optB88-vdW predicts that Pd₂Mo₃N [P4₁32, #213] has a density of states within about 0.4 eV of the Fermi energy of 0.565 states/eV per atom.
vdW-DF3-opt1 gives neutral V_Ca in MgCaP [I4/mmm, #139] (30-atom supercell) a theoretical gap between the highest occupied and lowest unoccupied levels of 0.000 eV.
r2SCAN+D3(BJ) gives the (110) surface of Cs2RuCl6 [Fm-3m] (14.3 Å film) a conduction band minimum below the vacuum level of 5.8 eV.
DFT-r2SCAN gives the (100) surface of TiTa2Nb2 [C2/m] (13.4 Å film) an electron work function of 3.8 eV.
DFT-HSE06 predicts that AgPtRu₂(112̄0) surface [R3m, #160] (4.1 Å thick film) (remark: doubtful: it includes the strain energy of another functional's geometry) has a surface formation energy of 2.2 J m-2.
r2SCAN+rVV10 gives neutral Ni_Cu in CuNiCoSi [F4̄3m, #216] (32-atom supercell) a density of states within about 0.4 eV of the Fermi energy of 0.531 states/eV per atom, a spin polarization ratio near the Fermi energy of -23.99 % and a maximum atom-resolved spin moment of 1.237 μ_B.
SCAN predicts that La_Ca in Ca₂TeF₂ [I4/mmm, #139] (on 1 of 10 sublattice sites) (remark: doubtful: it includes the strain energy of another functional's geometry) has a ΔE_sub of 0.8 eV.
DFT-r2SCAN gives InHg₂Se(010) surface [C2/m, #12] (10.2 Å thick film) a conduction band minimum below the vacuum level of 4.4 eV.
DFT-PBEsol predicts that ZnRhSr [Pnma, #62] has a density of states within about 0.4 eV of the Fermi energy of 0.483 states/eV per atom, a Voigt–Reuss–Hill shear modulus of 29.01 GPa, a VRH-averaged elastic modulus E of 76.75 GPa, a ν_VRH of 0.323, a longitudinal acoustic velocity (polycrystalline average) of 4.002 km/s and a v_t (polycrystal) of 2.047 km/s.
DFT (LDA) predicts that Sb_Ge (next to 2 Ge and 2 Sn) in Sn₃Ge₅C₂ [Imm2, #44] (on 1 of 25 sublattice sites) has a density of states within about 0.4 eV of the Fermi energy of 0.204 states/eV per atom.
DFT-PBEsol predicts that Sc₆Mg₂O [Fm3̄m, #225] (remark: without LO-TO splitting) has an ω_max(Γ) of 380 cm-1.
DFT-PBEsol predicts that Li₃AsSSe₃ [Cm, #8] has an electron effective mass of 0.89 m₀.